Compound; Symmetry; Functional; V/N [Å³/atom]
Cr2RhB2; Immm; DFT-r2SCAN; 10